Simulation summary

Task: estimate the PBEsol result for Li4AsP3Se8 in Cm, No. 8.
Answer: energy relative to the composition-weighted average of LiAsSe2 and LiPSe2 in their C2/m forms 0.963 meV atom⁻¹